Calculated properties

HSE06 hybrid DFT predicts that substitutional N at the O site in amorphous InGaZnO₄ (at an O site originally bonded to Ga at 1.88 Å, Zn at 2.06 Å, Ga at 2.15 Å, In at 2.18 Å) (remark: a learned potential made the glass; not checked against measurements, and a related check on crystals missed; a single hole may be bound too weakly; one site in one model; may include the glass's own relaxation; includes a lasting rearrangement of the glass) has a transition level below conduction band (+1/0) of 1.01 eV and a transition level above valence band (+1/0) of 1.34 eV.